First-principles data

B₂AsP (space group #122) by r2SCAN meta-GGA → net magnetic moment 0.00 μB per atom
ScLiS₂ (space group #5) by r2SCAN meta-GGA → net magnetic moment 0.00 μB per atom
CdHgAsBr (space group #10) by r2SCAN+rVV10 → net magnetic moment 0.00 μB per atom
HfO₂ (space group #129) by optB86b-vdW → net magnetic moment 0.00 μB per atom